DFT results

Pb$_3$S$_2$Se (010) in Immm, film 9.0 angstroms in thickness by DFT (LDA) (remark: doubtful: it includes the strain energy of another functional's geometry) -> surface energy 0.4 J/m^2